Simulation summary

Compound, Space group, System, Theory, Remark, Result
KCu3O2, "R-3m, #166", -, MACE-MPA-0 (machine-learned potential), -, minimum optical phonon frequency ω_min at the Γ point (imaginary modes negative) 61.30 cm^-1
Ni2Cu5, C2/m, -1% biaxial strain in the (001) plane, PW91, -, density of states within about 0.2 eV of the Fermi energy 0.585 states/eV per atom; E_strain 1.465 meV per atom; mean in-plane stress (negative in compression) -2.110 GPa
La2ScAlO6, "P4/mmm, #123", pressure: 3 GPa, DFT (PBEsol), -, volume 11.7 A^3/atom
Cu2TaNbS6, "Pmc21, #26", -, MACE-MPA-0 (machine-learned potential), -, formation energy -0.74 eV atom⁻¹
AgPbN, "P63mc, #186", -, PET-OMat-S (machine-learned potential), -, formation energy 0.71 eV atom⁻¹
Rb6ClBr5, "C2/m, #12", -, DFT (PBEsol), -, volume 33.1 A^3/atom
Mg2PBr, "R3m, #160", -, PBE+D3(BJ), -, volume 26.5 A^3/atom
SnGe, "P63/mmc, #194", pressure: 4.5 GPa, r2SCAN meta-GGA, doubtful: it includes the strain energy of another functional's geometry, enthalpy relative to the zinc-blende phase 142.9 meV per atom
Ca4Mn6O13, "Fmm2, #42", -, PBE+U, -, formation energy -2.29 eV atom⁻¹
GaBN2, "Pmm2, #25", pressure: 1.5 GPa, PBE0@PBE, -, computed Eg^dir 4.522 eV
La3Ti2N3O4, I-4m2, at 12 GPa, DFT (PBEsol), -, directionally averaged hole effective mass (harmonic mean) 0.552 m_e
Ge3C, P3m1, -, MACE-MPA-0 (machine-learned potential), -, K0 105 GPa